Calculated properties

When Bi2LiSbO6 (space group #13) is calculated with HSE06, the calculated least direct gap is 4.37 eV, the density is 6.97 g/cm³ and the energy above competing phases is 77 meV/atom.

When RaCdSiTe4 (space group I-4) is calculated with r2SCAN with spin-orbit coupling, the spin splitting at the valence edge in r2SCAN is 20 meV, the Rashba coefficient of the valence edge in r2SCAN is 0.41 eV Å, the share of the valence edge's spins on one axis in r2SCAN is 50 %, the overall share of the valence edge's spins on one axis in r2SCAN is 50 % and the spin splitting at the conduction edge in r2SCAN is 1 meV.